Relaxed structures from a DFT study of interstitial O near the interface of SiO2 on Si3N4

They can include metastable forms and reference structures, such as a clean host or a free molecule. Learned potentials proposed many of the starting structures, and made any amorphous part.

A periodic cell (H22N162O151Si194), relaxed in HSE06:
529
Lattice="11.3 11.3 0 -11.3 11.3 0 0.0291 0.0511 25.4063" pbc="T T T"
O -2.9 9.025 0.009
O -5.078 10.172 0.1
O 6.293 10.156 0.124
Si 6.787 8.604 0.217
Si -4.433 8.687 0.239
N -0.72 7.793 0.251
Si -8.11 9.744 0.3
O 10.427 10.575 0.318
N 1.777 17.795 0.35
O -2.294 5.789 0.407
Si 3.194 9.658 0.379
O -0.686 10.565 0.357
O -2.29 17.176 0.372
N -0.614 19.175 0.434
Si -1.678 2.267 0.657
Si -1.673 13.562 0.687
O -0.21 2.958 0.816
O 4.934 5.882 0.761
N -7.125 8.388 0.804
N 4.293 8.386 0.798
O 5.001 17.244 0.782
N 1.846 7.607 0.852
N 1.65 20.585 0.871
Si 1.17 2.064 1.01
O -0.229 14.259 0.963
N 3.732 11.125 1.099
N -7.565 11.173 1.076
Si 1.149 13.348 1.082
Si -5.191 16.109 1.085
Si 6.122 16.11 1.069
N 1.806 9.027 1.17
N -3.007 3.114 1.266
Si 3.436 3.983 1.316
Si 5.482 10.916 1.265
Si -5.833 10.952 1.257
N -3.004 14.406 1.284
Si 3.474 15.158 1.334
Si -1.34 6.641 1.403
Si -1.301 17.917 1.413
N 6.248 12.347 1.611
N -5.066 12.381 1.578
O 2.499 2.695 1.686
O 2.552 13.87 1.695
N 5.084 14.832 1.721
N -6.266 14.866 1.733
N -4.681 8.004 1.82
N 6.627 7.958 1.829
N -2.059 12.169 1.798
N 9.267 12.21 1.824
Si -0.683 11.155 1.899
Si 10.616 11.157 1.858
N -0.031 5.69 2.016
Si 7.764 12.917 2.049
N -0.097 16.824 2.01
Si 1.518 17.458 1.972
Si 1.537 6.476 2.111
Si -3.549 12.91 2.054
N 0.67 0.937 2.178
N 0.676 12.206 2.24
N 2.673 5.166 2.294
N 2.713 16.293 2.342
N -4.202 5.305 2.415
Si 5.052 8.43 2.39
Si -6.279 8.454 2.361
N -4.201 16.592 2.427
Si 1.288 20.518 2.57
Si -5.816 13.492 2.695
Si 5.516 13.476 2.718
Si -3.262 3.921 2.775
Si 1.276 9.269 2.791
N -6.115 10.096 2.777
N 5.201 10.076 2.799
Si -3.274 15.202 2.795
N -0.326 21.112 2.846
Si -3.933 6.948 2.945
N -2.176 7.133 2.892
N -0.357 9.839 2.924
Si 3.757 11.044 2.906
Si -7.569 11.05 2.868
N -2.155 18.412 2.899
H -1.042 20.4 2.932
H -1.06 9.116 3.023
Si -3.908 18.229 2.956
N 1.461 18.87 3.08
Si -0.301 4.696 3.426
N 1.414 7.682 3.376
N -4.249 13.86 3.389
N 7.082 13.868 3.388
H 3.585 6.96 3.521
N -8.937 10.216 3.5
Si -0.325 15.933 3.46
H 3.606 18.236 3.46
N 2.387 10.287 3.605
N -7.018 12.594 3.605
N 4.306 12.594 3.639
N 0.879 3.49 3.695
N -1.796 3.912 3.694
N -6.905 7.524 3.678
N 4.402 7.518 3.707
N 0.876 14.747 3.748
N -1.818 15.16 3.733
Si 0.701 1.753 3.794
Si 2.37 4.335 3.797
Si 0.711 13.019 3.858
Si 2.38 15.563 3.851
H -1.597 1.849 4.043
H -1.574 13.187 4.116
N -0.832 1.332 4.442
Si -1.671 6.728 4.531
N -0.834 12.604 4.471
Si -1.65 18.028 4.532
N -4.492 7.4 4.572
N 6.815 7.391 4.582
N -0.145 17.31 4.646
N -0.173 5.999 4.687
N 2.41 16.991 4.731
Si 1.333 18.238 4.724
N 2.389 5.705 4.771
N 3.429 3.57 4.923
Si 1.291 6.932 4.894
N -9.36 12.483 4.877
N 1.952 12.502 4.967
N 3.441 14.855 4.992
N -2.892 5.565 5.102
Si -9.424 10.756 5.082
Si -7.794 13.205 5.069
Si 3.533 13.193 5.118
N -2.868 16.868 5.111
Si -6.074 7.235 5.152
Si 5.235 7.223 5.175
Si 1.906 10.783 5.188
H -3.897 13.77 5.197
H 7.415 13.774 5.188
Si -2.266 4.038 5.431
Si -2.28 15.331 5.451
N 0.332 10.432 5.707
N 0.315 21.74 5.66
N -2.057 7.789 5.842
Si -1.016 11.621 5.797
Si 10.279 11.64 5.766
N -2.042 19.095 5.837
Si -3.537 6.86 5.914
N 8.065 14.025 5.941
Si -3.519 18.162 5.918
Si 3.308 4.991 5.957
N 4.864 5.676 6.03
N -3.246 14.019 5.951
Si 3.306 16.313 5.958
N 4.861 16.993 6.016
N -8.247 10.168 6.221
N 1.847 19.015 6.211
N 1.838 7.705 6.342
N 3.072 10.148 6.299
N -2.378 10.686 6.277
N 8.918 10.703 6.263
H -0.472 5.016 6.366
H -5.767 10.709 6.385
H 5.56 10.673 6.428
H -0.46 16.304 6.361
N -6.251 8.303 6.545
N 5.057 8.281 6.58
N -1.134 15.604 6.647
N -1.145 4.318 6.653
N 4.191 12.844 6.689
N -7.145 12.871 6.655
Si -7.96 8.55 6.791
Si 3.354 8.529 6.867
Si -2.023 9.087 6.898
Si -7.037 11.164 6.942
Si -2.01 20.403 6.879
Si 4.296 11.142 6.988
N -0.576 0.868 7.31
N -0.587 12.156 7.344
N 2.309 5.163 7.396
N -4.312 6.574 7.391
Si 0.329 10.64 7.415
N 2.28 16.481 7.369
Si -5.502 16.576 7.434
Si 5.786 16.588 7.424
N -4.294 17.862 7.395
Si 0.344 21.954 7.367
Si -3.835 13.794 7.544
Si 7.472 13.804 7.536
N -5.238 14.846 7.64
N 6.066 14.859 7.642
N -3.622 9.175 7.733
N 7.693 9.176 7.725
Si -3.327 10.905 7.743
Si 7.979 10.911 7.74
Si 1.828 18.104 7.736
Si 1.871 6.776 7.826
Si -4.99 8.153 7.842
Si 6.336 8.14 7.858
N -4.512 12.175 7.901
N 6.796 12.185 7.916
N -0.545 20.597 7.937
N -0.563 9.275 7.967
N -9.678 11.518 8.132
Si -6.627 13.854 8.078
Si 4.684 13.861 8.09
Si -1.05 3.804 8.24
N 1.62 11.514 8.153
Si -1.051 15.1 8.239
N 0.584 3.168 8.264
N 0.585 14.466 8.269
N 3.162 19.005 8.318
Si 0.528 1.505 8.405
N 3.205 7.68 8.393
Si 0.529 12.805 8.422
N -2.375 2.723 8.499
N -2.379 14.022 8.504
Si 1.961 4.056 8.641
Si 1.958 15.372 8.625
N -7.094 10.862 8.67
N 4.22 10.858 8.714
N 4.897 16.852 8.841
N 4.941 5.53 8.872
N -8.035 14.378 8.887
N 3.265 14.393 8.878
N 0.581 18.26 8.931
N 0.599 6.942 8.982
N -2.435 11.172 9.184
N 8.878 11.171 9.18
Si -5.643 11.674 9.218
Si 5.669 11.687 9.244
Si 0.234 8.597 9.309
Si 0.236 19.915 9.287
Si -8.712 10.977 9.417
Si 2.591 10.975 9.436
Si 4.292 18.326 9.433
Si 4.347 6.999 9.477
N 5.656 8.139 9.48
N -5.692 8.158 9.455
N -1.074 4.854 9.598
Si -1.894 12.765 9.579
Si 9.408 12.768 9.574
N -1.079 16.167 9.58
H -5.983 16.256 9.616
H 5.272 16.296 9.6
N -6.2 13.162 9.699
N 5.098 13.175 9.71
N 1.686 9.551 9.861
N 1.689 20.856 9.852
N -0.21 1.274 9.964
N -0.214 12.574 9.977
H -1.926 4.836 10.136
H -1.929 16.151 10.122
N 1.719 4.821 10.176
Si 0.253 5.726 10.225
N 1.71 16.141 10.155
Si 0.247 17.049 10.192
N -4.843 10.657 10.289
N 6.474 10.658 10.299
Si -7.729 13.589 10.416
Si 3.562 13.603 10.413
Si -3.259 11.19 10.672
Si 8.06 11.186 10.673
N -8.889 12.29 10.661
N 2.408 12.298 10.669
Si -5.431 9.143 10.836
Si 5.888 9.144 10.848
N -0.389 8.675 10.902
N -0.394 19.988 10.88
H -2.487 7.027 11.045
N -2.859 12.883 10.979
N 8.446 12.883 10.973
N 3.865 17.796 11.025
H -2.498 18.345 11.028
N 3.893 6.473 11.056
Si 2.928 16.326 11.343
Si 0.654 0.859 11.364
Si 2.942 5.01 11.361
Si 0.653 12.154 11.373
Si 1.183 9.204 11.463
Si 1.177 20.513 11.451
N -7.624 14.76 11.718
N 3.663 14.779 11.708
Si -1.315 7.527 11.775
N -0.13 17.558 11.828
Si -1.325 18.843 11.758
N -0.123 6.24 11.857
O -4.242 8.744 11.902
O 7.072 8.75 11.92
N -6.819 9.168 11.913
N 4.49 9.162 11.912
N -2.591 10.757 12.218
N 8.719 10.766 12.227
Si -7.532 7.635 12.312
Si 3.781 7.629 12.323
N -10.346 10.676 12.264
N 0.962 10.669 12.272
N 2.052 8.007 12.394
N 2.041 19.317 12.389
Si -2.212 12.467 12.486
Si 9.09 12.478 12.483
N -0.506 1.595 12.588
N -0.508 12.882 12.598
O 2.246 5.41 12.786
O 2.235 16.72 12.771
Si 1.169 6.61 12.939
O -5.696 16.026 12.945
O 5.599 16.033 12.934
Si 1.155 17.918 12.922
Si -3.849 9.929 12.987
Si 7.462 9.939 13
N -5.2 11.053 13.031
N 6.106 11.056 13.029
N -1.677 8.154 13.323
Si -6.675 10.232 13.317
Si 4.63 10.235 13.309
Si -6.77 14.82 13.264
Si 4.524 14.828 13.251
N -1.687 19.466 13.311
H -1.116 8.975 13.521
O -8.029 11.101 13.52
O 3.28 11.112 13.51
H -1.118 20.28 13.515
O -5.884 13.529 13.604
O 5.41 13.533 13.573
N -6.64 7.049 13.748
O -3.25 12.932 13.67
O 8.044 12.948 13.658
N 4.668 7.049 13.757
Si -9.594 10.735 13.787
Si 1.72 10.733 13.792
Si -5.288 5.957 13.908
O -3.841 6.745 13.88
Si 6.517 12.445 13.943
Si -5.284 17.254 13.915
O -3.839 18.045 13.884
Si -4.779 12.434 13.957
Si 0.116 1.874 14.132
Si 0.126 13.164 14.136
O 1.169 3.086 14.212
O 1.197 14.361 14.205
O 0.861 6.879 14.519
Si -2.879 7.926 14.515
O 0.839 18.177 14.501
Si -2.88 19.231 14.514
O 3.593 3.715 14.618
N -3.71 9.43 14.631
N 7.589 9.439 14.648
O -10.365 11.862 14.609
O 0.94 11.851 14.617
O 3.603 15.011 14.619
O 1.539 9.418 14.681
O 1.5 20.72 14.671
N -6.43 9.538 14.899
N 4.867 9.544 14.89
O -1.056 2.121 15.194
Si -6.775 7.913 15.24
Si 4.539 7.919 15.244
O -1.032 13.436 15.204
O -5.093 5.156 15.314
O -5.095 16.458 15.324
Si 2.239 3.277 15.428
Si 2.254 14.557 15.431
Si 1.53 19.314 15.448
Si 1.555 8.015 15.464
O -4.885 11.814 15.467
O 6.408 11.833 15.457
Si -4.981 10.174 15.617
Si 6.301 10.194 15.618
O 3.075 7.628 15.837
O 3.052 18.934 15.816
O -2.187 7.738 15.959
O -2.174 19.028 15.95
O -8.888 13.154 16.238
O -5.669 7.383 16.327
O 5.657 7.403 16.325
O 2.433 13.14 16.258
O 1.533 4.347 16.474
O 1.54 15.631 16.467
Si -4.966 5.956 16.708
Si -4.961 17.268 16.711
Si -1.064 1.962 16.794
O -0.789 5.782 16.845
Si -1.037 13.243 16.801
O -0.798 17.046 16.826
O 0.849 8.218 16.892
O 0.819 19.51 16.875
Si -1.999 6.773 17.239
O -5.054 9.922 17.225
O 6.158 9.966 17.226
O -2.525 12.793 17.156
O 8.751 12.82 17.172
Si -1.99 18.056 17.226
O 0.085 0.948 17.277
O -3.477 6.084 17.335
O 0.105 12.212 17.266
O -3.471 17.382 17.333
Si 0.208 4.642 17.409
Si -9.61 12.164 17.359
Si 1.709 12.157 17.39
Si 0.217 15.927 17.404
O -0.733 3.348 17.511
O -9.35 10.541 17.464
O 1.996 10.535 17.532
O -0.697 14.617 17.542
O -5.834 16.44 17.745
O 5.473 16.409 17.737
Si 1.25 9.2 18.13
Si 1.211 20.522 18.094
O -6.602 14.056 18.247
O 4.681 14.088 18.401
Si -3.32 13.075 18.521
O -4.022 14.533 18.505
Si -5.417 10.731 18.586
Si 5.829 10.757 18.606
O -6.883 11.405 18.632
Si 7.968 13.068 18.551
O 7.277 14.533 18.589
O -1.625 18.77 18.647
O -1.642 7.493 18.66
O -4.446 11.983 18.713
O 6.83 11.984 18.714
O -8.996 12.812 18.711
O 2.266 12.854 18.745
Si -5.504 15.172 18.673
Si 5.807 15.202 18.74
O -0.213 20.961 18.737
O -0.173 9.653 18.76
O 4.381 11.456 18.761
O 0.57 5.04 18.918
O 0.592 16.365 18.898
Si -7.413 12.887 19.027
Si 3.829 12.932 19.148
O 2.103 8.305 19.219
O 2.1 19.68 19.185
Si -1.327 20.1 19.542
Si -1.314 8.819 19.552
O -2.259 12.834 19.703
O 9.027 12.77 19.723
O 8.544 9.508 19.772
O -2.727 9.565 19.762
O -5.246 9.824 19.925
O 6.016 9.798 19.902
O -5.566 15.822 20.144
O 5.758 15.93 20.174
O 3.859 17.874 20.234
O 3.831 6.444 20.281
Si 0.796 4.84 20.503
Si 2.509 7.375 20.511
Si 0.744 16.254 20.498
Si 2.511 18.762 20.478
O 1.938 3.693 20.59
O -7.228 13.339 20.559
O 3.922 13.39 20.693
O 1.85 15.098 20.733
Si 7.34 9.772 20.838
Si -3.911 9.825 20.852
O 1.325 17.723 20.912
O 1.339 6.318 20.963
Si 4.837 5.452 21.105
O -0.712 8.729 21.069
Si 4.86 16.909 21.092
O -0.707 20 21.051
Si 8.93 12.23 21.243
Si -2.32 12.291 21.222
O -0.56 4.376 21.322
O -0.64 15.835 21.29
Si -8.139 14.344 21.437
O 7.638 11.249 21.489
O -3.605 11.306 21.489
O -1.028 11.375 21.532
Si 3.142 14.535 21.521
O 10.206 11.309 21.587
O 2.862 8.388 21.742
O 2.856 19.757 21.719
O 4.043 4.32 21.976
O 5.774 6.367 22.03
O -5.476 6.507 22.004
O 7.191 8.618 21.965
O -4.007 8.685 22.001
O -2.322 13.69 22.041
O 4.01 15.833 21.96
Si -0.465 9.977 22.11
O 8.92 13.637 22.054
Si -0.491 21.216 22.132
O 1.119 10.252 22.341
O 1.08 21.548 22.367
Si -1.25 3.429 22.486
O -8.708 13.284 22.526
Si -1.254 14.844 22.461
O 2.669 13.772 22.838
Si 6.764 7.326 22.869
Si -4.459 7.388 22.889
O -0.075 2.469 23.044
Si 2.113 9.139 22.959
O -0.006 13.994 23.011
Si 2.161 20.503 22.961
O 1.766 4.189 23.229
O -3.179 6.474 23.316
O -3.224 17.774 23.298
Si 1.457 2.582 23.488
O -1.216 9.577 23.48
O -1.207 20.735 23.492
O 1.085 8.081 23.622
O -1.961 4.278 23.679
Si 1.413 14.261 23.695
O -1.984 15.618 23.688
O 1.455 15.94 23.749
O 1.25 19.446 23.793
O 3.675 17.87 24.015
O 3.491 6.506 24.075
O 3.07 9.706 24.144
O -8.112 9.836 24.056
Si 2.458 5.23 24.248
Si -2.958 5.312 24.443
N 6.028 7.742 24.36
N -5.162 7.803 24.398
Si -2.974 16.649 24.447
Si 2.534 16.833 24.588
H -1.748 13.134 24.719
H 9.466 13.093 24.715
O 1.609 1.796 24.888
O 1.062 5.788 24.856
O 1.5 13.215 24.93
O -4.395 4.753 25
Si 0.786 7.367 25.009
O -4.392 16.067 25.029
O 3.283 4.198 25.146
Si 4.62 7.129 25.123
Si -6.585 7.192 25.133
Si -1.334 9.318 25.063
Si -1.409 20.549 25.081
O 3.342 15.563 25.194
O 8.372 8.83 25.3
Si 1.042 19.307 25.384
